## Gd2SnO5 (No. 8)
r2SCAN+rVV10 results
formation enthalpy: -3.13 eV atom⁻¹

## Sc4Zr5S9 (No. 187)
r2SCAN+rVV10 results
formation enthalpy: -2.00 eV atom⁻¹

## silicon(IV) oxide (No. 61)
r2SCAN meta-GGA results
formation enthalpy: -2.82 eV atom⁻¹
observed: SiO2 (alpha, P3121): formation enthalpy -910.94 kJ/mol (298 K)

## Zr2AlN MAX phase
HSE06 hybrid DFT results
formation enthalpy: -1.20 eV atom⁻¹

## PdCrSe3 (No. 14)
r2SCAN+rVV10 results
formation enthalpy: -0.49 eV atom⁻¹

## Co2IrSn (No. 139)
r2SCAN meta-GGA results
formation enthalpy: 0.08 eV atom⁻¹

## sodium indate (No. 166)
r2SCAN meta-GGA results
formation enthalpy: -1.88 eV atom⁻¹

## ZrTaN3 (No. 191)
r2SCAN meta-GGA results
formation enthalpy: -1.33 eV atom⁻¹